Simulation summary

Formula; Space group; Case; Theory; Band gap of the bands used, in HSE06 with spin-orbit coupling, negative for an overlap [eV]
AlPtNb; No. 216; temperature: 300, bands: hse06, doping: 20; r2SCAN's bands fitted to HSE06's (with spin-orbit coupling); 0.50